{"compound": "Ti₃MoIr₂", "space_group": "Cmmm, #65", "method": "PET-OMAD-S (machine-learned potential)", "volume [Å³/atom]": 15}
{"compound": "MgCd₇SSe₇", "space_group": "P3m1, #156", "method": "PET-MAD-S 1.6 (machine-learned potential)", "volume [Å³/atom]": 28}
{"compound": "PdAg3Zn4", "space_group": "P4/mmm", "method": "DFT-r2SCAN", "density [g/cm³]": 9.490, "mean distance to the nearest neighbour [Å]": 2.684, "lattice constant a [Å]": 3.102, "lattice constant c [Å]": 12.58, "mean distance from the Ag site to its first shell of neighbours [Å]": 2.855}
{"compound": "Ca2CuIn", "space_group": "P4/mmm", "method": "DFT-r2SCAN", "density [g/cm³]": 4.259, "mean distance to the nearest neighbour [Å]": 3.150, "lattice constant a [Å]": 3.574, "lattice constant c [Å]": 7.892, "mean distance from the Cu site to its 8 nearest neighbours [Å]": 3.090}
{"compound": "WMo₂", "space_group": "P4/mmm, #123", "method": "HISS", "density of states within about 0.2 eV of the Fermi level [states/eV per atom]": 0.354}
{"compound": "TaSnSe₄", "space_group": "P2/m, #10", "method": "optB88-vdW", "calculated band gap [eV]": 0.0}
{"compound": "Sn2Si2CGe3", "space_group": "Amm2", "system": "-1.5% uniaxial strain along [001]", "method": "SCAN", "remark": "doubtful: the k-mesh, or the interpolation on it, may be too coarse", "density of states within about 0.2 eV of the Fermi level [states/eV per atom]": 0.118}
{"compound": "W₆IrAl", "space_group": "Pm-3, #200", "method": "r²SCAN+SOC", "volume [Å³/atom]": 15}
{"compound": "RbAgPo", "space_group": "P4/nmm, #129", "method": "M06-SX", "calculated smallest direct gap [eV]": 0.738}
{"compound": "SrLa₂S₂F₄", "space_group": "I4/mmm, #139", "system": "under biaxial strain of +0.5% in the (001) plane", "method": "DFT-PBEsol", "energy relative to the unstrained cell [meV/atom]": 0.418, "mean in-plane stress, positive in tension [GPa]": 0.758}
{"compound": "Ta₂NbWMo₂", "space_group": "Cmmm, #65", "method": "DFT-PBEsol", "volume [Å³/atom]": 16}
{"compound": "HfTiCSi", "space_group": "Pmn2₁, #31", "method": "DFT-HSE06", "calculated band gap [eV]": 0.0}
{"compound": "CaAuAgIn", "space_group": "F-43m, #216", "method": "DFT-PBEsol", "volume [Å³/atom]": 21}
{"compound": "SrRuTeO₆", "space_group": "P312, #149", "system": "-1.6% [0001] uniaxial strain", "method": "DFT (LDA)", "magnetic moment [μB/atom]": 0.2}
{"compound": "Ba₂Ag₂SeTeF₂", "space_group": "P4mm, #99", "method": "optB88-vdW", "electron effective mass [m_e]": 0.27}
{"compound": "Cu₂ZnI₄", "space_group": "I-42m, #121", "method": "r²SCAN+D3(BJ)", "remark": "without LO-TO splitting", "highest zone-center phonon [cm-1]": 176}
{"compound": "Cr₂AlB", "space_group": "P6₃/mmc, #194", "method": "mBEEF", "formation energy [eV/atom]": 0.1}
{"compound": "HfTiPtSe₆", "space_group": "P3m1, #156", "method": "r²SCAN+D3(BJ)", "formation energy [eV/atom]": -1.1}
{"compound": "BaPdTe", "space_group": "F-43m, #216", "system": "cell parameters taken from CaPdTe", "method": "DFT-r2SCAN", "calculated smallest direct gap [eV]": 1.577}
{"compound": "wolframite-type ScTaO₄", "method": "HSE12s+SOC", "calculated band gap [eV]": 6.2}
{"compound": "Sc₆AlGaSi₄", "space_group": "C2/m, #12", "system": "under biaxial strain of +0.8% in the (001) plane", "method": "PET-OMAD-S (machine-learned potential)", "remark": "without LO-TO splitting", "highest zone-center phonon [cm-1]": 379}
{"compound": "Li₅AlO₄", "space_group": "P2/m, #10", "method": "SevenNet-l3i5 (machine-learned potential)", "lowest optical phonon at the zone centre (negative if imaginary) [cm⁻¹]": 190.3}
{"compound": "B1 CdS", "system": "+4.5% [001] uniaxial strain", "method": "DFT-r2SCAN", "calculated band gap [eV]": 0.5, "experiment": "unstrained CdS (phase not stated): band gap 2.4 eV (bulk macrocrystals)"}
{"compound": "MgZnSe₂", "space_group": "Pna2₁, #33", "method": "AK13", "mean electronic relative permittivity": 4.471, "long-wavelength refractive index (mean over directions)": 2.115}